DFT results

Re3WSTe7 [Pm, monoclinic]; rev-vdW-DF2; formation enthalpy -0.03 eV/atom
AlInBN3 [P3m1, trigonal]; PET-OMat-S (machine-learned potential); formation enthalpy -0.38 eV/atom
NbFeB [P-62m]; DFT (PBEsol); formation enthalpy -0.64 eV/atom
OsGe (osmium germanide) [P2_13, cubic]; PET-MAD-S 1.6 (machine-learned potential); formation enthalpy 0.11 eV/atom
HgZn5S6 (mercury zinc sulfide) [P3m1, trigonal]; MACE-MPA-0+D3(BJ) (machine-learned potential); formation enthalpy -0.74 eV/atom
double perovskite TiZnGd2O6; PBE+U; formation enthalpy -3.36 eV/atom
AgSe3 (silver selenide) [P4/mmm, tetragonal]; PBE+D4; formation enthalpy 0.11 eV/atom
RuNiCu [I4mm]; DFT (PBE); formation enthalpy 0.17 eV/atom